Q: What does HSE06 + one-dimensional multiphonon theory give for Ga on In's site next to a vacancy of In in bixbyite In2O3 in Ia-3 (on the In site with 6 O neighbours at a mean 2.19 Å and the In site with 6 O neighbours at a mean 2.19 Å, net spin 2 μB at charge +1 and 1 μB at charge 0) (remark: the same atoms are lower as another defect; the carrier changes its orbital on the way; other routes probably dominate; such values missed their lab check badly, and real capture can be far faster)?
A: The electron-capture cross section of the +1 charge state at 300 K, direct multiphonon process is 1.3e-15 cm², the electron-capture cross section of the +1 charge state at 150 K, direct multiphonon process is 7.6e-16 cm², the electron-capture cross section of the +1 charge state at 450 K, direct multiphonon process is 1.8e-15 cm², the direct multiphonon rate coefficient for electron capture at T = 300 K into the defect with initial charge q = +1 is 3.3e-08 cm³/s and the Ea of the electron capture cross section around 300 K, defect initially in charge state +1 is 0.02 eV.

Q: What does DD-r²SCAN + one-dimensional multiphonon theory with HSE06 coupling give for a complex of Zn on the Ga site and Fe on the Ga site (Zn_Ga–Fe_Ga) in gallium(III) nitride (GaN) (net spin 4 μB at charge 0 and 5 μB at charge -1, in a metastable form at charge 0) (remark: from an extrapolated curve; such values missed their lab check badly, and real capture can be far faster)?
A: The direct multiphonon-emission cross section for valence-band hole capture at 300 K, q = -1 is 5.5e-15 cm².

Task: estimate the DD-r²SCAN + one-dimensional multiphonon theory with HSE06 coupling result for a complex of an interstitial H atom and Y on the Hf site (H_i–Y_Hf) in baddeleyite-type hafnia (net spin 1 μB at charge -1 and 0 μB at charge -2, in a metastable form at charge -1) (remark: one charge is never the lowest (negative U); the pair isn't bound at some charges; the host also self-traps holes; other routes probably dominate; depends on where the coupling is taken; such values missed their lab check badly, and real capture can be far faster).
Answer: direct multiphonon-emission cross section for valence-band hole capture at 300 K, q = -2 1.6e-18 cm²

Task: estimate the r²SCAN + one-dimensional multiphonon theory with HSE06 coupling result for a complex of a missing C atom and F on the C site (v_C–F_C) in 4H-silicon carbide (on the hexagonal site of C and the quasi-cubic site of C, net spin 1 μB at charge +2 and 0 μB at charge +1, in a metastable form at charge +2) (remark: it has rearranged away from the named sites; such values missed their lab check badly, and real capture can be far faster).
Answer: direct multiphonon-emission cross section for valence-band hole capture at 300 K, q = +1 2.6e-17 cm²

Task: estimate the DD-r²SCAN + one-dimensional multiphonon theory with HSE06 coupling result for La on Zr's site in HfZrO4 in Pc (net spin 1 μB at charge 0 and 0 μB at charge -1) (remark: the same atoms are lower as another defect; the host also self-traps holes; from an extrapolated curve; near or past the s-wave limit, so it only shows fast capture; such values missed their lab check badly, and real capture can be far faster).
Answer: direct multiphonon-emission cross section for valence-band hole capture at 300 K, q = -1 2.2e-13 cm²

Q: What does DD-r²SCAN + one-dimensional multiphonon theory with HSE06 coupling give for Ni on the Al site (Ni_Al) in α-aluminum oxide (net spin 0 μB at charge +1 and 1 μB at charge 0) (remark: a lower electronic state was found; other routes probably dominate; such values missed their lab check badly, and real capture can be far faster)?
A: The direct multiphonon-emission cross section for valence-band hole capture at 300 K, q = 0 is 3.7e-18 cm².

Task: estimate the HISS + one-dimensional multiphonon theory with HSE06 coupling result for an Al-on-N antisite (Al_N) in aluminum nitride (AlN) (net spin 2 μB at charge 0 and 1 μB at charge -1) (remark: from an extrapolated curve; depends on where the coupling is taken; such values missed their lab check badly, and real capture can be far faster).
Answer: electron-capture cross section of the 0 charge state at 300 K, direct multiphonon process 1.5e-21 cm²

Task: estimate the DD-r²SCAN + one-dimensional multiphonon theory with HSE06 coupling result for a complex of an interstitial O atom and In on a lattice site (O_i–In_Si) in silicon (Si) (net spin 1 μB at charge 0 and 0 μB at charge -1) (remark: the pair isn't bound at some charges; one vibration describes it poorly; from an extrapolated curve; near or past the s-wave limit, so it only shows fast capture; such values missed their lab check badly, and real capture can be far faster).
Answer: direct multiphonon-emission cross section for valence-band hole capture at 300 K, q = -1 1.1e-13 cm²

Task: estimate the HISS + one-dimensional multiphonon theory with HSE06 coupling result for P on the O site (P_O) in β-gallium(III) oxide (on the O site with 4 Ga neighbours at a mean 2.01 Å, net spin 0 μB at charge +5 and 1 μB at charge +4) (remark: it has rearranged away from the named sites; the same atoms are lower as another defect; one charge is never the lowest (negative U); an unsure charge correction; from an extrapolated curve; near or past the s-wave limit, so it only shows fast capture; such values missed their lab check badly, and real capture can be far faster).
Answer: electron-capture cross section of the +5 charge state at 300 K, direct multiphonon process 4e-13 cm²

Q: What does DD-r²SCAN + one-dimensional multiphonon theory with HSE06 coupling give for Co on the Ti site (Co_Ti) in anatase titania (net spin 1 μB at charge 0 and 2 μB at charge -1, in a metastable form at charge -1) (remark: the same atoms are lower as another defect; a lower electronic state was found; the host also self-traps holes; other routes probably dominate; such values missed their lab check badly, and real capture can be far faster)?
A: The direct multiphonon-emission cross section for valence-band hole capture at 300 K, q = -1 is 1.9e-17 cm².

Task: estimate the HISS + one-dimensional multiphonon theory with HSE06 coupling result for Mo on the Sn site (Mo_Sn) in rutile stannic oxide in P42/mnm (net spin 1 μB at charge +1 and 2 μB at charge 0) (remark: other routes probably dominate; such values missed their lab check badly, and real capture can be far faster).
Answer: electron-capture cross section of the +1 charge state at 300 K, direct multiphonon process 4.3e-20 cm²

Task: estimate the HSE06 + one-dimensional multiphonon theory result for P on the O site (P_O) in zinc(II) oxide (ZnO) (net spin 1 μB at charge 0 and 0 μB at charge -1) (remark: other routes probably dominate; such values missed their lab check badly, and real capture can be far faster).
Answer: electron-capture cross section of the 0 charge state at 300 K, direct multiphonon process 4.6e-18 cm², electron-capture cross section of the 0 charge state at 150 K, direct multiphonon process 6.8e-18 cm², electron-capture cross section of the 0 charge state at 450 K, direct multiphonon process 3.5e-18 cm², direct multiphonon rate coefficient for electron capture at T = 300 K into the defect with initial charge q = 0 1.1e-10 cm³/s and Ea of the electron capture cross section around 300 K, defect initially in charge state 0 -0.02 eV